Calculated properties

formula & space group & method & remark & E$_{f}$ [eV/atom] \\
\hline
Ga$_{2}$HfSi$_{4}$Ti$_{3}$ & Cm, no. 8 & PET-MAD-S 1.6 (machine-learned potential) & - & -0.53 \\
Al$_{4}$InY$_{5}$ & P4/mmm, no. 123 & HSE06 hybrid DFT & doubtful: it includes the strain energy of another functional's geometry & -0.51 \\
K$_{2}$PtSeTe & C2/m, no. 12 & MS2 & doubtful: it includes the strain energy of another functional's geometry & -0.86 \\
Pd$_{5}$TaZn$_{4}$ & P4/mmm, no. 123 & r²SCAN+SOC & doubtful: it includes the strain energy of another functional's geometry & -0.53 \\
Sr6Pt2Au & P-31m & r²SCAN+SOC & doubtful: it includes the strain energy of another functional's geometry & -0.63 \\
FeIrPt6 & I4/mmm & PET-OMat-S (machine-learned potential) & - & -0.10 \\
GaInS$_{2}$Se & Cmc2$_{1}$, no. 36 & r²SCAN+D3(BJ) & - & -0.83 \\
Pt$_{2}$S$_{4}$Te$_{2}$V & C2/m, no. 12 & r2SCAN meta-GGA & doubtful: it includes the strain energy of another functional's geometry & -0.48 \\
MoSe$_{4}$Ta & Pm, no. 6 & rVV10 & - & -0.66 \\
Nb$_{3}$O$_{8}$V & Pm, no. 6 & HSE06 hybrid DFT & doubtful: it includes the strain energy of another functional's geometry & -2.58 \\
Cs2CaI4 & I4/mmm & PET-MAD-S 1.6 (machine-learned potential) & - & -1.97 \\
Cu$_{2}$S$_{4}$Tl$_{2}$Zr & C2/m, no. 12 & vdW-DF3-opt2 & doubtful: it includes the strain energy of another functional's geometry & -0.87 \\
Ti2Al3 & P4/m & r2SCAN meta-GGA & - & -0.47 \\
Sc$_{6}$Se$_{5}$Si & C2/m, no. 12 & SevenNet-l3i5 (machine-learned potential) & - & -1.55 \\
BiNiZr & Cmcm, no. 63 & rVV10 & - & -0.38 \\
Mg2ScSn3 & Cmmm & HSE06 hybrid DFT & doubtful: it includes the strain energy of another functional's geometry & -0.30 \\
Ni$_{4}$O$_{8}$Sr & R$\bar{3}$m, no. 166 & rMS-RPBEl & doubtful: it includes the strain energy of another functional's geometry & -1.08 \\
RuPtZnAl & F-43m & rev-vdW-DF2 & doubtful: it includes the strain energy of another functional's geometry & -0.58 \\
AlIn$_{2}$Ir$_{2}$NiTi$_{3}$ & Amm2, no. 38 & PET-OMat-S (machine-learned potential) & - & -0.58 \\
Cd$_{4}$HgTe$_{6}$Zn & P1, no. 1 & DFT (PBEsol) & - & -0.34 \\
C$_{6}$Nb$_{5}$Si$_{2}$Ta$_{3}$ & P3m1, no. 156 & DFT (PBEsol) & - & -0.64 \\
CuSr$_{2}$ & I4/mmm, no. 139 & PET-OMAD-S (machine-learned potential) & - & 0.05 \\
Cd$_{3}$Hg$_{3}$Mg$_{4}$S$_{2}$Se$_{8}$ & Pm, no. 6 & DFT (PBEsol) & - & -0.72 \\
Ag$_{4}$Br$_{4}$S$_{3}$Sr$_{4}$Te & I4mm, no. 107 & PET-OMAD-S (machine-learned potential) & - & -1.24 \\